Q: What does GGA-PBEsol give for SrMg2InSn intermetallic [I4mm, tetragonal]?
A: The DOS within ~0.2 eV of E_F is 0.258 states/eV per atom, the G_Hill is 27.78 GPa, the modulus of elasticity (Hill average) is 67.92 GPa, the elastic modulus C11 is 70.58 GPa, the elastic modulus C12 is 23.94 GPa and the elastic modulus C13 is 22.90 GPa.

Q: What does LDA give for the (100) facet of AuCuZn2 intermetallic [Pmmn, orthorhombic] (thickness t = 11.0 Å)?
A: The DOS within ~0.2 eV of E_F is 0.335 states/eV per atom.

Q: What does GGA-PBEsol give for the (100) facet of ordered Hf0.8Ti0.2N [I4/m, tetragonal] (thickness t = 10.6 Å)?
A: The DOS within ~0.2 eV of E_F is 0.373 states/eV per atom.

Task: estimate the HSE06 result for a slab model of the (110) surface of cerium carbide CeC2 (slab thickness of about 10 Å).
Answer: DOS within ~0.2 eV of E_F 0.582 states/eV per atom

Task: estimate the HSE06 result for the (100) facet of La2Rh2In3 intermetallic [C2/m, monoclinic] (thickness t = 9.4 Å).
Answer: DOS within ~0.2 eV of E_F 0.579 states/eV per atom

Q: What does GGA-PBEsol give for Sc4Au2AgGa [R-3m]?
A: The DOS within ~0.2 eV of E_F is 0.798 states/eV per atom, the G_Hill is 37.43 GPa, the modulus of elasticity (Hill average) is 100.2 GPa, the elastic modulus C11 is 167.2 GPa, the elastic modulus C12 is 77.43 GPa and the elastic modulus C13 is 65.54 GPa.

Task: estimate the HSE06 result for Rh4PtAl5 intermetallic [P4/mmm, tetragonal].
Answer: DOS within ~0.2 eV of E_F 0.203 states/eV per atom

Task: estimate the v2-sregTM result for the (001) facet of SrMg2Pt intermetallic [Cmcm, orthorhombic] (thickness t = 16.2 Å).
Answer: DOS within ~0.2 eV of E_F 0.539 states/eV per atom

Q: What does HSE06 give for FeOPdTe [P4/nmm, tetragonal]?
A: The DOS within ~0.2 eV of E_F is 0.363 states/eV per atom, the electron spin polarization in an energy window around E_F is -15.71 % and the highest spin moment of any atom is 3.713 μB.

Q: What does GGA-PBEsol give for the (100) facet of Ba5Mg intermetallic [C2/m, monoclinic] (thickness t = 13.6 Å)?
A: The DOS within ~0.2 eV of E_F is 1.637 states/eV per atom.

Q: What does r²SCAN give for LaCo2Ga5 intermetallic [Immm, orthorhombic]?
A: The DOS within ~0.2 eV of E_F is 0.507 states/eV per atom.

Q: What does r2SCAN+SOC give for SrAuZn3 [I4mm]?
A: The DOS within ~0.2 eV of E_F is 0.481 states/eV per atom.

Task: estimate the r2SCAN+rVV10 result for CrCu8 intermetallic [I4/mmm, tetragonal].
Answer: DOS within ~0.2 eV of E_F 0.328 states/eV per atom, electron spin polarization in an energy window around E_F -6.31 % and highest spin moment of any atom 3.522 μB

Task: estimate the optB88-vdW result for a slab model of the (001) surface of niobium vanadium carbide Nb2VC2 (thickness ≈ 11 Å, indices referred to the ordered cell, W substituted for the outermost V).
Answer: DOS within ~0.2 eV of E_F 0.679 states/eV per atom

Task: estimate the GGA-PBEsol result for the (101) facet of V2Sn intermetallic [I4/mmm, tetragonal] (thickness t = 12.1 Å).
Answer: DOS within ~0.2 eV of E_F 0.910 states/eV per atom

Q: What does HSE06 give for MgYRh [P-62m]?
A: The DOS within ~0.2 eV of E_F is 0.438 states/eV per atom.

Task: estimate the GGA-PBEsol result for a slab model of the (100) surface of NbPt intermetallic (~9 Å thick, outermost Nb replaced by V).
Answer: DOS within ~0.2 eV of E_F 1.141 states/eV per atom, electron spin polarization in an energy window around E_F -16.87 % and highest spin moment of any atom 0.599 μB

Q: What does HSE06 give for SrPd2Al intermetallic [R-3m, rhombohedral]?
A: The DOS within ~0.2 eV of E_F is 0.374 states/eV per atom and the Fermi-surface average of v_F is 7.911 10⁵ m/s.

Q: What does r²SCAN give for LaPd2Au intermetallic [Pmma, orthorhombic]?
A: The DOS within ~0.2 eV of E_F is 0.285 states/eV per atom.

Task: estimate the LDA (VWN) result for a 2D slab of MoNbS2Se2 [C2/m, monoclinic] (number of layers: 2).
Answer: DOS within ~0.2 eV of E_F 0.566 states/eV per atom

Task: estimate the LDA result for a slab model of the (010) surface of Ga (slab thickness of about 12 Å) (remark: doubtful).
Answer: DOS within ~0.2 eV of E_F 0.412 states/eV per atom

Task: estimate the HISS result for the (100) facet of magnesium cobalt germanide MgCoGe [P4/nmm, tetragonal] (thickness t = 5.8 Å).
Answer: DOS within ~0.2 eV of E_F 0.431 states/eV per atom

Task: estimate the r2SCAN-L result for WRh3Al2 intermetallic [P4/mmm, tetragonal].
Answer: DOS within ~0.2 eV of E_F 0.325 states/eV per atom

Q: What does r²SCAN give for MgSc4PtCu2 intermetallic [R-3m, rhombohedral]?
A: The DOS within ~0.2 eV of E_F is 0.707 states/eV per atom.

Task: estimate the optB88-vdW result for a 2D slab of tantalum tungsten oxide TaWO4 [Cm, monoclinic] (1 ML).
Answer: DOS within ~0.2 eV of E_F 0.344 states/eV per atom

Task: estimate the r2SCAN+SOC result for the (110) facet of CaPtAl4 intermetallic [Cmcm, orthorhombic] (thickness t = 12.1 Å).
Answer: DOS within ~0.2 eV of E_F 0.343 states/eV per atom

Task: estimate the r2SCAN+SOC result for the (10-10) facet of scandium rhodium arsenide ScRhAs [P-62m, hexagonal] (thickness t = 11.4 Å).
Answer: DOS within ~0.2 eV of E_F 0.633 states/eV per atom

Task: estimate the GGA-PBEsol result for the (11-20) facet of SrMgNiGa intermetallic [R3m, rhombohedral] (thickness t = 8.5 Å).
Answer: DOS within ~0.2 eV of E_F 0.731 states/eV per atom

Q: What does LDA give for the (0001) surface of Pu2TaRh9 [P-3m1] (20.4 Å film)?
A: The DOS within ~0.2 eV of E_F is 2.894 states/eV per atom.

Q: What does HSE12s give for Au2AgZn [P4/mmm]?
A: The DOS within ~0.2 eV of E_F is 0.228 states/eV per atom and the Fermi-surface average of v_F is 13.34 10⁵ m/s.

Task: estimate the LDA result for the (001) facet of lead telluride Pb8Te [I4/mmm, tetragonal] (thickness t = 5.0 Å) (remark: doubtful).
Answer: DOS within ~0.2 eV of E_F 0.208 states/eV per atom

Task: estimate the LDA result for the scandium indium oxide Sc6In2O [Fm-3m, cubic].
Answer: DOS within ~0.2 eV of E_F 1.076 states/eV per atom